Formula, Symmetry, Theory, Reflectance (450 nm) [%], Reflectance (550 nm) [%], Reflectance (633 nm) [%], Reflectance (650 nm) [%]
Mo3WVTi, P21/m, r2SCAN meta-GGA, 57, 58, 60, 61
AlRu2Sb, Fm-3m, r2SCAN meta-GGA, 49, 45, 44, 44